Computed values

rhombohedral InTaTi₆ (space group #166) was studied in r²SCAN, where its net spin moment equals 0.70 μB/atom.
Within r2SCAN+rVV10 shifted to the HSE06 gap, triclinic C₁₂H₁₃ClN₂OS (space group #2) is found to have a static refractive index n(0) of 1.78, an electronic dielectric constant of 3.18, a RI at 589 nm of 1.83, a birefringence in the long-wavelength limit of 0.135, a birefringence at 589 nm of 0.150 and an Abbe value of 24.
Within r²SCAN, rhombohedral Na₃S₈Sc₃Ti (space group #166) is found to have an average Bader charge of Na of 0.87 e, an average Bader charge of Sc of 1.88 e, an average Bader charge of Ti of 1.93 e and an average Bader charge of S of -1.27 e.
Within r2SCAN+U, monoclinic FO₁₁V₆ (space group #6) is found to have a formation energy relative to the convex hull of 14 meV atom⁻¹ and a mass density of 4.61 g/cm³.